Computed values

| Crystal | Symmetry | Case | Method | n(0) (IPA) | Zero-frequency birefringence at the independent-particle level |
|---|---|---|---|---|---|
| orthorhombic LiInSnP$_2$S | Pca2$_1$, orthorhombic | gap: HSE06, wavelength: 589, thickness: 500 | r²SCAN with independent particles and HSE06's gap, at long wavelengths | 2.72 | 0.041 |
| orthorhombic NbVO$_5$ | Pnma, orthorhombic | gap: HSE06, wavelength: 589, thickness: 500 | r²SCAN with independent particles and HSE06's gap, at long wavelengths | 2.12 | 0.025 |
| monoclinic SnNbO$_3$F | P2$_1$/c, monoclinic | gap: HSE06, wavelength: 589, thickness: 500 | r²SCAN with independent particles and HSE06's gap, at long wavelengths | 2.22 | 0.137 |